First-principles data

At the r2SCAN+rVV10 level, the reaction MoF6 → MoF5* + F* (with one of the surface's OH pulled off it and onto the Mo, so that the unit has no bond to the surface) on native oxide of molybdenum, modeled as amorphous MoO3 with 4.1 OH per nm² (slab cell with a surface area of 1.46 nm²) (remark: not checked against measurements; a product has no bond to the surface, and might desorb; one patch of a glass that a learned potential made) shows a reaction energy with the products still adsorbed, referenced to the separated reactants of -0.68 eV. At the r2SCAN level, an O atom (bonded to 2 In, 1 Ga and 1 Zn; 2.50 Å from the defect) at an O vacancy holding two H (charge 0; as two H on metals; the missing O was bonded to 2 In, 1 Ga and 1 Zn; nearest metals Ga at 2.1 Å, In at 2.2 Å, Zn at 2.3 Å, In at 2.5 Å and Zn at 3.2 Å) in InGaZnO4 with an amorphous structure (remark: such values missed their lab check; a learned potential made the glass) shows an oxygen-17 quadrupolar coupling C_Q of -0.94 MHz and a ηQ of 0.36. At the rev-vdW-DF2 level, solid Cu(C7H11N2)2 (C7H11N2 has SMILES CC([NH-])=CC1=NCCC1) (molecular solid, space group: P-1, formula units per primitive cell: 2) (remark: this method missed its lab check on differences between like compounds; probably too high, as the crystal has no thermal expansion or disorder) shows a solid-to-vapor entropy change at 1 bar and 298 K of 256 J/(mol K). At the DD-r2SCAN level, Ge on Si's site in 4H-SiC [P63mc] (in its lowest form at each charge) (remark: not checked against measurements) shows a defect relaxation volume for q = 0 of 2.9 Å³, a dE_f/dε for biaxial strain in the (001) plane, tension positive, q = 0 of -78 meV/% and a dE_f/dε (uniaxial stress ∥ [100], tensile ε > 0, q = 0) of -31 meV/%. According to PBE0-D3(BJ)/SMD//B3LYP-D4, the aqueous cleavage of the Si-N bond of Si(NH2)2F-N(SiH3)2 (a cluster model of silicon nitride) by H3PO4 (3 further explicit waters, etchant at 1 mol/L, associative path) (remark: this method missed its lab check) has a free energy of the pre-reaction complex with respect to the isolated reactants at 25 °C of 4.0 kJ mol⁻¹, a Gibbs free energy of the first transition state (Si-O bond formation) relative to the separated reactants at 25 °C of 21.5 kJ mol⁻¹, a G_rel of the 1st intermediate (adduct, T = 25 °C, referenced to separated reactants) of -18.2 kJ mol⁻¹, a free energy at 25 °C of the second activated complex (2 hydrogen transfers) relative to the sum of the individual reactant free energies of -8.1 kJ mol⁻¹, a ΔG(IM2) relative to isolated reactants (adduct, T = 25 °C) of -44.9 kJ mol⁻¹ and a TS3 free energy referenced to the free reactants (Si-O bond making, 25 °C) of -35.9 kJ mol⁻¹. At the r2SCAN level, an ordered alloy with scandium at a site fraction x = 1/8 on the gallium sublattice of As1 Ga1 [#216] (electrically neutral F-43m cell of Ga7ScAs8, tensile test along [111], fully relaxed apart from the imposed strain) shows a [1-10] lateral strain at a longitudinal tensile strain of 1% of -0.2 %, a [1-10] lateral strain at a longitudinal tensile strain of 2.5% of -0.6 %, a [1-10] lateral strain at a longitudinal tensile strain of 5% of -1.1 %, a [1-10] lateral strain at a longitudinal tensile strain of 7.5% of -1.5 %, a [1-10] lateral strain at a longitudinal tensile strain of 10% of -1.8 % and a [1-10] lateral strain at a longitudinal tensile strain of 12.5% of -2.1 %. According to transition-state theory with Eckart tunneling on PW6B95-D3(BJ)//ωB97X-D3(BJ), the gas-phase reaction HCl + Si(NH2)3 → H + SiCl(NH2)3 (second reactant: a molecular model of a K centre, which is a threefold Si with an unpaired electron; surface modeled: silicon nitride) (remark: not checked against measurements) has a log10 of the high-pressure-limit rate constant (cm³ molecule⁻¹ s⁻¹) at 100 °C of -17.1, a log10 of the high-pressure-limit rate constant (cm³ molecule⁻¹ s⁻¹) at 200 °C of -16.2, a log10 of the high-pressure-limit rate constant (cm³ molecule⁻¹ s⁻¹) at 300 °C of -15.6 and a log10 of the high-pressure-limit rate constant (cm³ molecule⁻¹ s⁻¹) at 400 °C of -15.2. At the ωB97M-V//ωB97X-D3(BJ) level, the gas-phase dissociation TaCl4(NH2)⁻ → TaCl4 + NH2⁻ (remark: not checked against measurements) shows a dissociation energy D_0 of 5.22 eV. At the RPBE on r2SCAN+rVV10 geometries level, lone chromium adatom on suspended monolayer 1H-WSe2 with one oxygen dopant replacing an Se atom of the upper face (remark: the same calculation in r2SCAN+rVV10 missed its lab check) shows a binding energy at the most stable site, relative to the free atom (positive = bound) of 0.49 eV, a saddle-point energy for passing through, measured from the free-atom limit of 1.52 eV, an energy at the most stable site relative to an adatom on the pristine sheet of -0.08 eV and a transition-state energy of through-layer migration, adatom on the pristine layer as reference of 1.92 eV. According to RPBE//rev-vdW-DF2, the reaction CHC* → C2* + H* on Mo(110) (remark: not checked against measurements) has a reaction energy with each species adsorbed separately of -0.10 eV. According to r2SCAN ΔSCF, silicon-site tantalum (Ta(Si)) in zinc-blende SiGe (an ordered alloy, charge +1, atom: Si with 4 Ge at 2.42 to 3.11 Å and 1 Ta at 2.48 Å, 2.5 Å from the defect) (remark: such values missed their lab check; one k-point can split like atoms by about 0.3 eV; the frozen core may make Si's shifts 10 to 20% too large) has a Si 2p core-level shift relative to the perfect crystal of 0.19 eV, an initial-state component of the silicon 2p XPS chemical shift, referenced to the defect-free host of 0.32 eV and a screening contribution to the Si 2p binding-energy shift with respect to the pristine crystal of -0.13 eV. According to HSE06 on r2SCAN geometries, InP (F-43m) with Si on 6.25% of the P sites (1.2×10²¹ cm⁻³) (periodic array of neutral dopants, at the undoped r2SCAN+rVV10 lattice, no spin-orbit coupling) (remark: this method missed its lab check) has a doping-induced increase in optical bandgap of 0.397 eV.